Simulation summary

Q: What does r²SCAN+rVV10 give for the (10-10) surface of La3IrNi2Sn3 in P-62m (12.8 Å film)?
A: The work function φ is 2.74 eV.

Task: estimate the PET-MAD-S 1.6 (machine-learned potential) result for WRuGe2 in Fm-3m.
Answer: heat of formation 0.20 eV/atom